## AlB2-type USi<sub>2</sub>, (11-20) face, 8.0 Å slab
HSE06 results
remark: doubtful: it includes the strain energy of another functional's geometry
surface energy γ: 0.82 J m-2

## CuKTe in P6<sub>3</sub>/mmc, (11-20) face, 11.0 Å slab
HSE12s results
remark: doubtful: it includes the strain energy of another functional's geometry
surface energy γ: 0.34 J m-2

## NiHf<sub>2</sub>Ge<sub>2</sub> in C2/m, (001) face, 8.5 Å slab
PBEsol results
surface energy γ: 1.98 J m-2

## Zn<sub>7</sub>Mg<sub>2</sub>Sr<sub>3</sub> in C2/m, (100) face, 14.0 Å slab
r2SCAN results
surface energy γ: 0.71 J m-2

## Li6UO6 in R-3m, (10-11) surface, 15.5 Å film
PBEsol results
surface energy γ: 0.47 J m-2

## MnSrF<sub>6</sub> in R-3m, (11-20) face, 3.6 Å slab
PET-OMat-S (machine-learned potential) results
surface energy γ: 0.19 J m-2

## Pt<sub>2</sub>YMgSi<sub>2</sub> in P-3m1, (11-20) face, 10.5 Å slab
HSE06 results
remark: doubtful: it includes the strain energy of another functional's geometry
surface energy γ: 1.50 J m-2

## ordered W<sub>0.8</sub>Mo<sub>0.2</sub>Si<sub>2</sub> in C2/m, (100) face, 8.3 Å slab
r2SCAN results
surface energy γ: 2.58 J m-2

## orthorhombic TlO4Cl in Pnma, (100) surface, 9.3 Å film
r²SCAN+rVV10 results
surface energy γ: 0.27 J m-2

## AgCsTeS<sub>3</sub> in P2<sub>1</sub>/c, (001) face, 12.2 Å slab
r2SCAN results
remark: doubtful: it includes the strain energy of another functional's geometry
surface energy γ: 0.54 J m-2

## In<sub>6</sub>Co<sub>4</sub>Ca in I-42m, (001) face, 4.8 Å slab
HISS results
remark: doubtful: it includes the strain energy of another functional's geometry
surface energy γ: 0.95 J m-2

## ZnCu<sub>2</sub>IrSc<sub>4</sub> in R-3m, (10-10) face, 4.0 Å slab
r²SCAN+D3(BJ)-ATM results
surface energy γ: 1.77 J m-2

## Cu<sub>2</sub>SrSe<sub>2</sub> in P-3m1, (11-20) face, 8.2 Å slab
r2SCAN results
surface energy γ: 0.44 J m-2

## Ga<sub>3</sub>NiIr<sub>2</sub>Ti<sub>3</sub> in P-62m, (10-10) face, 6.1 Å slab
vdW-DF-cx results
remark: doubtful: it includes the strain energy of another functional's geometry
surface energy γ: 2.78 J m-2

## CsTlTe in P3m1, (11-20) surface, 7.5 Å film
LDA results
remark: doubtful: it includes the strain energy of another functional's geometry
surface energy γ: 0.25 J m-2

## Ti4AuIn3 in P4/mmm, (110) surface, 4.2 Å film
LDA results
remark: doubtful: it includes the strain energy of another functional's geometry
surface energy γ: 1.73 J m-2